[DFT-PBEsol] TiMoAlC (P6₃mc): volume = 13 Å³/atom